We ran r2SCAN+U shifted to the HSE06 gap on LiFeAs$_2$O$_7$ (space group C2, no. 5) and found that its direct-transition absorption onset at α = 1 × 10⁴ cm⁻¹ is 4.32 eV, its calculated absorption threshold measured from the band-gap energy is 0.02 eV, its direct-transition absorption onset at α = 10 × 10⁴ cm⁻¹ is 4.44 eV, its coefficient of direct absorption for 589 nm light is 0.00 per μm and its ideal PCE at 0.5 μm absorber thickness (direct transitions only) is 0.0 %. We ran r2SCAN+rVV10 shifted to the HSE06 gap on C16H17N3O3 (space group P-1) and found that its direct-transition absorption onset at α = 1 × 10⁴ cm⁻¹ is 4.56 eV, its calculated absorption threshold measured from the band-gap energy is 0.03 eV, its direct-transition absorption onset at α = 10 × 10⁴ cm⁻¹ is 4.59 eV, its coefficient of direct absorption for 589 nm light is 0.00 per μm and its ideal PCE at 0.5 μm absorber thickness (direct transitions only) is 0.0 %. We ran r2SCAN+rVV10 shifted to the HSE06 gap on LiGaPaBr$_6$ (space group P$\bar{3}$1c, no. 163) and found that its direct-transition absorption onset at α = 1 × 10⁴ cm⁻¹ is 4.47 eV, its calculated absorption threshold measured from the band-gap energy is 1.26 eV, its direct-transition absorption onset at α = 10 × 10⁴ cm⁻¹ is 4.78 eV, its coefficient of direct absorption for 589 nm light is 0.00 per μm and its ideal PCE at 0.5 μm absorber thickness (direct transitions only) is 0.5 %. We ran r2SCAN shifted to the HSE06 gap on LiBe$_2$PH$_2$ (space group P2$_1$/m, no. 11) and found that its direct-transition absorption onset at α = 1 × 10⁴ cm⁻¹ is 4.44 eV, its calculated absorption threshold measured from the band-gap energy is 0.63 eV, its direct-transition absorption onset at α = 10 × 10⁴ cm⁻¹ is 4.58 eV, its coefficient of direct absorption for 589 nm light is 0.00 per μm and its ideal PCE at 0.5 μm absorber thickness (direct transitions only) is 0.0 %. When C$_6$H$_6$KLiO$_7$ (space group P$\bar{1}$, no. 2) is calculated with r2SCAN+rVV10 shifted to the HSE06 gap, the direct-transition absorption onset at α = 1 × 10⁴ cm⁻¹ is 6.45 eV, the calculated absorption threshold measured from the band-gap energy is 0.17 eV, the direct-transition absorption onset at α = 10 × 10⁴ cm⁻¹ is 7.57 eV, the coefficient of direct absorption for 589 nm light is 0.00 per μm and the ideal PCE at 0.5 μm absorber thickness (direct transitions only) is 0.0 %. We ran r2SCAN+rVV10 shifted to the HSE06 gap on C$_{15}$H$_{20}$BrNO$_3$ (space group P2$_1$, no. 4) and found that its direct-transition absorption onset at α = 1 × 10⁴ cm⁻¹ is 4.64 eV, its calculated absorption threshold measured from the band-gap energy is 0.03 eV, its direct-transition absorption onset at α = 10 × 10⁴ cm⁻¹ is 4.77 eV, its coefficient of direct absorption for 589 nm light is 0.00 per μm and its ideal PCE at 0.5 μm absorber thickness (direct transitions only) is 0.0 %. We ran r2SCAN+U shifted to the HSE06 gap on CoFeP2O7 (space group P1) and found that its direct-transition absorption onset at α = 1 × 10⁴ cm⁻¹ is 3.76 eV, its calculated absorption threshold measured from the band-gap energy is 0.04 eV, its direct-transition absorption onset at α = 10 × 10⁴ cm⁻¹ is 6.57 eV, its coefficient of direct absorption for 589 nm light is 0.00 per μm and its ideal PCE at 0.5 μm absorber thickness (direct transitions only) is 0.2 %. When C12H9GdN2O8 (space group Cc) is calculated with r2SCAN+rVV10 shifted to the HSE06 gap, the direct-transition absorption onset at α = 1 × 10⁴ cm⁻¹ is 3.14 eV, the calculated absorption threshold measured from the band-gap energy is 0.00 eV, the direct-transition absorption onset at α = 10 × 10⁴ cm⁻¹ is 3.17 eV, the coefficient of direct absorption for 589 nm light is 0.00 per μm and the ideal PCE at 0.5 μm absorber thickness (direct transitions only) is 3.2 %. We ran r2SCAN+rVV10 shifted to the HSE06 gap on C2H10N12O (space group P-1) and found that its direct-transition absorption onset at α = 1 × 10⁴ cm⁻¹ is 4.93 eV, its calculated absorption threshold measured from the band-gap energy is 0.30 eV, its direct-transition absorption onset at α = 10 × 10⁴ cm⁻¹ is 4.98 eV, its coefficient of direct absorption for 589 nm light is 0.00 per μm and its ideal PCE at 0.5 μm absorber thickness (direct transitions only) is 0.0 %. We ran r2SCAN shifted to the HSE06 gap on Sr$_3$ScIrO$_6$ (space group R$\bar{3}$c, no. 167) and found that its direct-transition absorption onset at α = 1 × 10⁴ cm⁻¹ is 3.92 eV, its calculated absorption threshold measured from the band-gap energy is 0.00 eV, its direct-transition absorption onset at α = 10 × 10⁴ cm⁻¹ is 4.35 eV, its coefficient of direct absorption for 589 nm light is 0.00 per μm and its ideal PCE at 0.5 μm absorber thickness (direct transitions only) is 0.1 %. When C$_{14}$H$_{15}$ClN$_2$O (space group P$\bar{1}$, no. 2) is calculated with r2SCAN+rVV10 shifted to the HSE06 gap, the direct-transition absorption onset at α = 1 × 10⁴ cm⁻¹ is 2.89 eV, the calculated absorption threshold measured from the band-gap energy is 0.03 eV, the direct-transition absorption onset at α = 10 × 10⁴ cm⁻¹ is 2.90 eV, the coefficient of direct absorption for 589 nm light is 0.00 per μm and the ideal PCE at 0.5 μm absorber thickness (direct transitions only) is 4.8 %. When C$_{12}$H$_{14}$CoLiN$_{10}$O$_2$ (space group C2/c, no. 15) is calculated with r2SCAN+rVV10 shifted to the HSE06 gap, the direct-transition absorption onset at α = 1 × 10⁴ cm⁻¹ is 6.22 eV, the calculated absorption threshold measured from the band-gap energy is 0.14 eV, the direct-transition absorption onset at α = 10 × 10⁴ cm⁻¹ is 6.69 eV, the coefficient of direct absorption for 589 nm light is 0.00 per μm and the ideal PCE at 0.5 μm absorber thickness (direct transitions only) is 0.0 %. We ran r2SCAN shifted to the HSE06 gap on NaGaF$_4$ (space group Pbcn, no. 60) and found that its direct-transition absorption onset at α = 1 × 10⁴ cm⁻¹ is 7.99 eV, its calculated absorption threshold measured from the band-gap energy is 0.11 eV, its direct-transition absorption onset at α = 10 × 10⁴ cm⁻¹ is 8.97 eV, its coefficient of direct absorption for 589 nm light is 0.00 per μm and its ideal PCE at 0.5 μm absorber thickness (direct transitions only) is 0.0 %. We ran r2SCAN shifted to the HSE06 gap + spin-orbit coupling on PbTeF6 (space group P21/c) and found that its direct-transition absorption onset at α = 1 × 10⁴ cm⁻¹ is 5.58 eV, its calculated absorption threshold measured from the band-gap energy is 0.04 eV, its direct-transition absorption onset at α = 10 × 10⁴ cm⁻¹ is 5.89 eV, its coefficient of direct absorption for 589 nm light is 0.00 per μm and its ideal PCE at 0.5 μm absorber thickness (direct transitions only) is 0.0 %. When C$_8$H$_{16}$N$_4$O$_2$ (space group P2$_1$/c, no. 14) is calculated with r2SCAN+rVV10 shifted to the HSE06 gap, the direct-transition absorption onset at α = 1 × 10⁴ cm⁻¹ is 6.50 eV, the calculated absorption threshold measured from the band-gap energy is 0.36 eV, the direct-transition absorption onset at α = 10 × 10⁴ cm⁻¹ is 7.00 eV, the coefficient of direct absorption for 589 nm light is 0.00 per μm and the ideal PCE at 0.5 μm absorber thickness (direct transitions only) is 0.0 %. We ran r2SCAN shifted to the HSE06 gap on BaLa7Mg5Nb3O24 (space group Cm) and found that its direct-transition absorption onset at α = 1 × 10⁴ cm⁻¹ is 4.82 eV, its calculated absorption threshold measured from the band-gap energy is 0.31 eV, its direct-transition absorption onset at α = 10 × 10⁴ cm⁻¹ is 5.23 eV, its coefficient of direct absorption for 589 nm light is 0.00 per μm and its ideal PCE at 0.5 μm absorber thickness (direct transitions only) is 0.0 %.